Simulation summary

1. gallium sesquitelluride (Ga$_{2}$Te$_{3}$) [C2/m]: r2SCAN with spin–orbit coupling SOC-induced valence-band spin splitting 0.00 meV, coefficient α of the SOC-induced valence-band spin splitting 0.00 eV Å, conduction-band spin splitting Δ$_{c}$ 0.00 meV, SOC-induced spin-splitting parameter α (conduction band) 0.00 eV Å
2. F$_{9}$In$_{3}$V$_{2}$ [R$\bar{3}$c]: r2SCAN+U shifted to the HSE06 gap absorption threshold for vertical transitions at α = 1 μm⁻¹ 3.36 eV, computed optical absorption onset relative to E$_{g}$ 0.03 eV, absorption threshold for vertical transitions at α = 10 μm⁻¹ 5.46 eV, direct absorption coefficient at 589 nm 0.00 per μm, ideal solar conversion efficiency of a 0.5 micron thick PV cell without phonon-assisted absorption 0.6 %
3. Ge$_{2}$HoRh [Immm]: r²SCAN plasma frequency 3.28 eV, root mean square (RMS) electron velocity on the Fermi surface 5.66 ×10⁵ m/s, figure of merit ρ$_{0λ}$ 26.8 ×10⁻¹⁶ Ω m², smallest principal plasma frequency 1.93 eV, Drude plasma energy (maximum over directions) 4.88 eV, figure of merit ρλ along the optimal transport axis 12.6 ×10⁻¹⁶ Ω m²
4. C$_{37}$H$_{18}$Cl$_{12}$O$_{6}$P$_{2}$ [R3]: r2SCAN+rVV10 O 2p electron count per atom (filled states) 4.6, VBM-referenced center of mass of the occupied O 2p partial DOS -5.20 eV, Cl 3p electron count per atom (filled states) 5.0, VBM-referenced center of mass of the occupied Cl 3p partial DOS -3.67 eV
5. Ag$_{6}$FSe$_{2}$ [C2/m]: r²SCAN nearest-neighbour Ag–F distance 2.51 Å, nearest-neighbour Ag–Se distance 2.73 Å
6. Ta4SiSb2 [I4/mcm]: r²SCAN minimum Si–Si interatomic distance 2.44 Å, nearest-neighbour Ta–Si distance 2.61 Å, nearest-neighbour Ta–Sb distance 2.85 Å
7. Bi$_{2}$GeLa$_{7}$N$_{2}$ [I4/mmm]: r2SCAN+rVV10 absorption cross section per particle volume (C$_{abs}$/V) for a small sphere immersed in water, 400 to 700 nm 14 μm²/μm³, absorption cross section per particle volume (C$_{abs}$/V) for a small sphere immersed in water, 700 to 1350 nm 11 μm²/μm³
8. C$_{7}$H$_{5}$Br$_{2}$NS [P2$_{1}$/c]: r2SCAN+rVV10 shifted to the HSE06 gap absorption threshold for vertical transitions at α = 1 μm⁻¹ 3.92 eV, computed optical absorption onset relative to E$_{g}$ 0.11 eV, absorption threshold for vertical transitions at α = 10 μm⁻¹ 4.22 eV, direct absorption coefficient at 589 nm 0.00 per μm, ideal solar conversion efficiency of a 0.5 micron thick PV cell without phonon-assisted absorption 0.1 %
9. C$_{30}$H$_{24}$N$_{4}$O$_{2}$ [P1]: r2SCAN+rVV10 heat of formation -0.06 eV atom⁻¹
10. Bi$_{2}$ClGaS$_{4}$ [C2/m]: r2SCAN+rVV10 shifted to the HSE06 gap zero-frequency electronic refractive index 3.01, clamped-ion dielectric permittivity ε(∞) 9.04, refractive index at a wavelength of 589 nm 3.34, long-wavelength birefringence 0.234, birefringence (λ = 589 nm) 0.306, absorption threshold for vertical transitions at α = 1 μm⁻¹ 2.47 eV
11. ZnN2H4Te [P21]: r2SCAN+rVV10 hole density-of-states effective mass 1.8 m_e, effective valence band density of states (300 K) 5.8e+19 per cm³, energy offset between the first and second valence bands 0.61 eV
12. CuF$_{4}$LiNa [Imma]: r²SCAN energy above hull (E$_{hull}$) 50 meV/atom, cohesive energy 3.95 eV atom⁻¹, mass density 3.59 g/cm3